{"formula": "hydroxylated α-cristobalite SiO2(101) with 4.9 single silanols per nm²", "case": "reaction O-Hf(NEt2)3* + H2O + H2O → O-Hf(NEt2)2(OH)* + HNEt2 + H2O (co-reactant's ligand exchange; following O-H* + Hf(NEt2)4 → O-Hf(NEt2)3* + HNEt2; the grafted Hf is bonded to one O and one OH of the surface), 1.63 nm² cell", "xc": "HSE06-D3(BJ)//r2SCAN+rVV10", "remark": "not checked against measurements", "ΔE_coads, both molecules before reaction, negative means bound [eV]": -1.13, "energy of the separated products relative to the separated reactants, at the best site found [eV]": -0.56}
{"formula": "H-terminated Si(111) (one H per surface Si atom)", "case": "etch step (*Si)GeH(OH)2 + HF(g) + H2O(g) → *SiH + GeHF(OH)2(g) + H2O(g) (HF breaking the last Ge-Si back bond, with H2O as the proton's relay), 1.15 nm² cell", "xc": "RPBE//r2SCAN+rVV10", "remark": "not checked against measurements", "combined adsorption energy E_ads of both molecules in the pre-reaction complex (negative if favourable) [eV]": -0.61, "net energy change from isolated reactants to isolated products [eV]": -0.53, "ΔE_rxn from isolated reactants to adsorbed products (before desorption) [eV]": -0.51, "ΔE for desorbing both volatile reaction products [eV]": -0.01}
{"formula": "(0001) surface of β-Si3N4 with 6.0 NH2 nm⁻² and 6.0 NH nm⁻²", "case": "etch step (*N)2(*NH)Si(NH2) + HF(g) + NH3(g) → (*N)2SiF(NH2)···*NH2 + NH3(g) (HF adding across the Si-N back bond (to *NH), with NH3 as the proton's relay), 1.50 nm² cell", "xc": "r2SCAN+rVV10", "remark": "not checked against measurements", "combined adsorption energy of the two reactant molecules before reaction (negative = exothermic) [eV]": -1.25, "energy of reaction between the separated reactants and the separated products [eV]": 0.20, "energy of reaction from the isolated reactants to the adsorbed products, without desorption [eV]": -0.13, "desorption energy (E_des) of the gas-phase product [eV]": 0.32}
{"formula": "chlorinated (0001) face of α-phase Al2O3 with surface densities of 5.1 nm⁻² for terminal Cl and 5.1 nm⁻² for μ-OH", "case": "etch step *AlCl + *O + HF(g) + H2O(g) → *AlCl-F + *O-H + H2O(g) (HF splitting its H-F bond over AlCl and O, with H2O as the proton's relay), 1.37 nm² cell", "xc": "HSE06-D3(BJ)//r2SCAN+rVV10", "remark": "not checked against measurements", "combined adsorption energy E_ads of both molecules in the pre-reaction complex (negative if favourable) [eV]": -1.20, "net energy change from isolated reactants to isolated products [eV]": -0.44, "ΔE_rxn from isolated reactants to adsorbed products (before desorption) [eV]": -1.45, "desorption energy of the gas-phase product [eV]": 1.01}